Q: What does rev-vdW-DF2//r2SCAN+rVV10 give for an otherwise bare Cu2O(111) slab with adsorbed methanol (coverage 0.81 per nm², intact)?
A: The Ead (negative values indicate attraction to the surface) is -1.07 eV.

Q: What does r2SCAN with semicore states give for an O atom (bonded to 3 Ga at 1.81 to 1.93 Å) in amorphous oxide of Ga and Zn in the atomic ratio 1:1 (defect-free, quenched sample 1) (remark: such values missed their lab check; a learned potential made the glass)?
A: The C_Q(¹⁷O) is 5.30 MHz.

Task: estimate the ωB97M-V//ωB97X-D3(BJ) result for gaseous AlMe(NHMe) (name: methyl(methylamido)aluminium).
Answer: energy change on structural relaxation of the cation after vertical ionization -0.90 eV and E(anion, optimized) − E(anion, neutral geometry) -0.30 eV

Task: estimate the transition-state theory on ωB97M-V//r2SCAN+rVV10 result for the reaction O-H* + RuCpEt(CO)2 → O-Ru(C5H5)(CO)2* + C2H6 (RuCpEt(CO)2 = dicarbonyl(cyclopentadienyl)(ethyl)ruthenium) on OH- and NH-terminated β-Si3N4(0001) (6.0 OH/nm², 6.0 NH/nm²) (1.50 nm² cell, gas at 10 Pa) (remark: r2SCAN+rVV10 missed its lab check on sticking probabilities; the slab has a lower form).
Answer: log10 of the net turnover frequency in s⁻¹ at 150 °C, neglecting competing reactions -8.2, log10 of the net turnover frequency in s⁻¹ at 250 °C, neglecting competing reactions -6.9, log10 of the net turnover frequency in s⁻¹ at 350 °C, neglecting competing reactions -6.0 and log10 of the net turnover frequency in s⁻¹ at 450 °C, neglecting competing reactions -5.3

Q: What does PBEsol on HSE06 geometries give for interstitial H in HfZrO4 in Pc (polar orthorhombic phase, Hf and Zr in alternate (001) planes, charge 0, spin 1/2, about C1 symmetry, nucleus: Zr with 7 O at 2.03 to 2.29 Å, 3.55 Å from the atom with the most spin) (remark: this charge is never the stable one)?
A: The Voronoi atomic spin population ρ is 0.009 electrons.

Task: estimate the r2SCAN with semicore states result for an O atom (bonded to 3 In at 2.05 to 2.12 Å) in amorphous oxide of In and Zn in the atomic ratio 1:1 (defect-free, quenched sample 4) (remark: such values missed their lab check; a learned potential made the glass).
Answer: C_Q(¹⁷O) 5.41 MHz

Q: What does r2SCAN+rVV10//rev-vdW-DF2 give for the elementary step CH2CHCHCH2* + O* → CH2CHCHCH* + OH* on Ru(0001) (remark: the same calculation in rev-vdW-DF2 missed its lab check)?
A: The Ea relative to separately adsorbed reactants is 1.56 eV.

Q: What does r2SCAN ΔSCF on r2SCAN+rVV10 geometries give for a C atom (in C12H34N4Zr; bonded to 3 H and N; one of 4 alike) of reacted Zr(NEtMe)4 (turned into C12H34N4Zr (with H2 from the slab, on O)) on amorphous SiO2 bearing 4.1 OH groups per square nanometer (coverage 0.69 per nm²) (remark: not checked against measurements; one small patch, and a learned potential made the glass; the surface is metastable, as it has a lower form; other products may be lower)?
A: The C 1s core-electron binding energy shift ΔCEBE relative to C with 3 H and N as bonded neighbours in Zr(NEtMe)4 vapour is 0.60 eV, the initial-state part of the C 1s shift (relative to C bonded to 3 H and N in gaseous Zr(NEtMe)4) is 1.21 eV and the final-state (screening) part of the C 1s shift (relative to C bonded to 3 H and N in gaseous Zr(NEtMe)4) is -0.61 eV.

Q: What does GGA-PBEsol give for Ca-Ti co-doped wurtzite AlN with 8.33% Ca and 8.33% Ti on the cation sites ((0001) film at -2% biaxial strain, one quasi-random Al40Ca4Ti4N48 cell, single domain) (remark: not checked against measurements)?
A: The stress-form piezoelectric constant (e33) is 1.33 C/m², the stress-form piezoelectric constant (e31) is -0.66 C/m², the stress-form piezoelectric constant (e15) is -0.49 C/m² and the effective piezoelectric stress coefficient e31,f of a clamped film is -1.16 C/m².

Q: What does r2SCAN+rVV10 on rescaled rev-vdW-DF2 geometries give for interstitial oxygen just below the silicon-terminated (110) surface of Mo3Si (1.5 O atoms/nm², most stable site up to 2.15 Å deep) (remark: the same calculation in rev-vdW-DF2 missed its lab check on pure metals)?
A: The E_abs(O) relative to gas-phase H2O minus H2 (negative = energetically favorable) is 2.48 eV and the relative energy (on-surface oxygen taken as zero) is 3.12 eV.

Task: estimate the HSE06 + a hydrogenic model with r2SCAN's band mass result for the Na_i defect in aluminium arsenide (remark: a lower state may be missing; this method missed its lab check).
Answer: (+/0) CTL above the VBM 2.05 eV and (+/0) CTL below the CBM 0.04 eV

Q: What does r²SCAN give for a Zn atom (bonded to 4 O; 2.57 Å from the defect) at interstitial H (charge -1; as H on metal; nearest metals Zn at 1.7 Å, In at 1.9 Å, Zn at 2.6 Å, Ga at 2.8 Å and Ga at 3.0 Å) in a-InGaZnO4 cooled at a rate of 270 × 10¹² K/s (remark: not checked against measurements; a learned potential made the glass; usually not the lowest form at this charge; without the cell's charged background, about 0.2 eV higher per unit of positive charge; with the core hole its sign may differ)?
A: The Zn 1s BE shift (initial state only) vs. mean Zn BE of the defect-free film is -0.23 eV and the Zn 1s BE shift (initial state only, same atom, defective minus pristine) is -0.16 eV.

Task: estimate the r2SCAN+rVV10 result for the reaction GeH4 → GeH3* + H* (opening one of the surface's Si-Ge bonds) on Si0.5Ge0.5(100)-(2×1), with one H on each dimer atom (1.22 nm² cell) (remark: this method missed its lab check on barriers; one random arrangement of the alloy).
Answer: activation energy from the adsorbed state 2.10 eV and TS energy relative to separated reactants 1.89 eV

Q: What does r2SCAN-D4//ωB97X-D3(BJ) give for gaseous WCp(CO)(NO) (name: carbonyl(cyclopentadienyl)(nitrosyl)tungsten) (remark: a ground state's spin is unsure)?
A: The singlet–triplet electronic energy gap (ET − ES) is 0.09 eV.

Q: What does PBEsol on rescaled r2SCAN geometries (VASP) give for Ge-site B at the (111) ISF in cubic germanium in Fd-3m (charge -1, relative to its site in the bulk) (remark: not checked against measurements)?
A: The site energy at 0.4 Å from the fault center (hexagonal stacking) is 0.075 eV, the site energy at 2.9 Å from the fault center (hexagonal stacking) is 0.067 eV and the site energy at 3.7 Å from the fault center (cubic stacking) is 0.014 eV.

Q: What does PBE0-D3(BJ) give for gaseous As(iPr)3?
A: The r_min(As–C), centre to ligand is 1.991 Å, the max. As-C bond length (central atom to ligand) is 2.002 Å, the IAO partial charge of the central As atom is 0.45 e and the Q_Bader of the central As is 0.80 e.

Q: What does ωB97M-V/SMD//B3LYP-D4 with no outer waters give for [Ta(NCS)(OH)4(H2O)]⁰(aq) (distorted octahedral, singlet, ligand bound by 1 N; ligand, in any protonation state: thiocyanate)?
A: The HOMO energy is -8.915 eV, the LUMO energy (may be a diffuse state) is 0.588 eV, the solvation free energy (continuum model) is -127.2 kJ/mol and the total dipole moment is 9.65 D.

Task: estimate the RPBE result for the Zr_i defect in hexagonal Al3Zr4 in P6/mmm (remark: not checked against measurements; its lowest form is Zr on Al's site plus Al interstitial).
Answer: E_f,eff (300 °C, stoichiometric composition) 4.56 eV and binding energy Eb (Zr on Al's site and Al interstitial, > 0 is attractive) 0.81 eV

Q: What does r2SCAN-D4//rev-vdW-DF2 give for solid W(iPr-amd)(C5Me5)(NtBu) (molecular crystal, space group Pnma, 4 formula units per primitive cell) (remark: the same calculation in rev-vdW-DF2 missed its lab check on differences between like compounds)?
A: The ΔE_sub (static, no vibrations) is 113.7 kJ/mol, the enthalpy of sublimation at 298 K, estimated as the static sublimation energy minus 2RT is 108.7 kJ/mol and the D4 London dispersion contribution to the sublimation energy (no vibrations) is 82.1 kJ/mol.

Task: estimate the RPBE at r2SCAN's lattice result for the (C_i + N_i) complex in elemental silicon (charge 0, Cs symmetry, local vibrational mode: the highest of 6, shared by the defect's N and C).
Answer: vibrational wavenumber in the harmonic approximation using a cell with 64 sites and a single k point 1088 cm⁻¹

Task: estimate the r2SCAN+rVV10 result for monoclinic ZrO2 (P21/c) missing 1.56% of its O atoms, with the resulting vacancies uncompensated (clamped to the polar phase's (001) plane at -2% biaxial strain, in its own lowest orientation, Zr32O63 cell) (remark: not checked against measurements).
Answer: smallest pseudocubic lattice constant 4.960 Å, intermediate pseudo-cubic cell parameter 5.165 Å and maximum pseudocubic lattice parameter 5.347 Å

Task: estimate the scalar-relativistic r2SCAN result for an isolated pair of neutral Nb and Tl atoms (lowest electronic state found, spin-unrestricted).
Answer: S² expectation value at an internuclear distance of 1.4 Å 6.04, S² expectation value at an internuclear distance of 1.5 Å 6.06, S² expectation value at an internuclear distance of 1.6 Å 6.07, S² expectation value at an internuclear distance of 1.8 Å 6.10, S² expectation value at an internuclear distance of 2 Å 12.01 and S² expectation value at an internuclear distance of 2.2 Å 12.01

Task: estimate the DD-PBE0 on HSE06 geometries result for the (V_C + V_Si) complex in 4H-carborundum (4H polytype, charge -3, spin 1/2, on the hexagonal site of C and the quasi-cubic site of Si, about Cs symmetry, nucleus: Si with 3 C at 1.87 to 1.90 Å, with the most spin).
Answer: Voronoi atomic spin population ρ 0.379 electrons

Task: estimate the HSE result for Y on Hf's site next to a vacancy of O in monoclinic HfO2 in P21/c (charge 0, spin 1/2, on the O site with 3 Hf at a mean 2.08 Å, about C1 symmetry).
Answer: total hafnium spin population 0.52 electrons, total oxygen spin population 0.32 electrons and total yttrium spin population 0.16 electrons

Task: estimate the r²SCAN result for a free-standing (100) nanofilm (thickness 0.64 nm) of tetragonal dimolybdenum nitride in I4_1/amd (3 atomic layers, 300 K, current along [010]) (remark: not checked against measurements).
Answer: width-normalized ballistic conductance at ΔEF = -0.2 eV 5.20 G₀/nm, width-normalized ballistic conductance at ΔEF = -0.1 eV 5.80 G₀/nm, width-normalized ballistic conductance at ΔEF = +0.1 eV 4.07 G₀/nm and width-normalized ballistic conductance at ΔEF = +0.2 eV 5.38 G₀/nm

Q: What does r2SCAN+rVV10 give for Mg-Si co-doped wurtzite AlN with 25% Mg and 25% Si on the cation sites (stress-free, one quasi-random Al24Mg12Si12N48 cell, uniform polarization reversal through the layered hexagonal structure)?
A: The average displacement of the anions with respect to the cations is 1.171 Å and the Z* of an anion averaged over its travel is -2.99 e.

Q: What does ωB97X-D3(BJ) give for the reactant complex of the gas-phase reaction Ru(cyclo[CHCHCHCHN])(EtCp) + Si(OH)(OSiH3)3 → Ru(EtCp)(OH) + Si(OSiH3)3(cyclo[NCHCHCHCH]) (singlet; second reactant: a molecular model of a lone silanol; surface modeled: silica)?
A: The distance between the Ru and N atoms whose bond is broken in the reaction is 2.17 Å, the Mayer bond order of the reaction's scissile Ru–N bond is 0.38, the distance between the Si and O atoms whose bond is broken in the reaction is 1.61 Å, the Mayer bond order of the reaction's scissile Si–O bond is 1.34, the r_Ru–O (bond formed during the reaction) is 4.12 Å and the Mayer bond index of the Ru-O bond that the reaction creates is 0.00.

Q: What does GGA-PBEsol give for Ta3B2 in P4/mbm (r2SCAN structure)?
A: The vF (Fermi-surface average) is 6.65 ×10⁵ m/s.

Task: estimate the LC-ωPBE-D3(BJ)/SMD//B3LYP-D4 result for Si–O bond cleavage in SiF3-OSi(OH)2F (a cluster model of SiO2) by H3PO4 in aqueous solution (3 further explicit waters, etchant at 1 mol/L, associative path) (remark: this method missed its lab check; the change with temperature is unreliable).
Answer: log₁₀(k_TST/s⁻¹) per bond (80 °C, [etchant] = 1 M) 5.8 and log₁₀(k_TST/s⁻¹) per bond (160 °C, [etchant] = 1 M) 4.9

Q: What does harmonic transition-state theory on rev-vdW-DF2 give for the PO(a) → O(a) + P(a) dissociation step on the Al/Ni-terminated NiAl(110) facet (remark: this method missed its lab check on barriers)?
A: The log10 of the forward rate constant in s⁻¹ at 200 °C is 10.9, the log10 of the forward rate constant in s⁻¹ at 300 °C is 11.2, the log10 of the forward rate constant in s⁻¹ at 400 °C is 11.4 and the log10(k_rev/s⁻¹) at 300 °C, per site at unit coverages is 4.2.

Task: estimate the a collision-limit estimate on r2SCAN-D4//PBE0-D3(BJ) result for the gas-phase reaction RhCp(CO)(PEt3) → RhCp(CO) + PEt3 (remark: not checked against measurements; the program warned about an electronic state; a ground state's spin is unsure).
Answer: log10 of the upper limit to the high-pressure-limit rate constant (s⁻¹) at 200 °C -9.8, log10 of the upper limit to the high-pressure-limit rate constant (s⁻¹) at 300 °C -4.6 and log10 of the upper limit to the high-pressure-limit rate constant (s⁻¹) at 400 °C -0.9

Q: What does r2SCAN+rVV10//rev-vdW-DF2 give for the reaction Mo((CH3)3CN)2* → Mo(CH3C(CH2)(CH3)N)((CH3)3CN)* + H* on Si-terminated tetragonal MoSi2(112) (remark: the same calculation in rev-vdW-DF2 missed its lab check)?
A: The transition-state energy relative to the adsorbed reactant is 1.89 eV.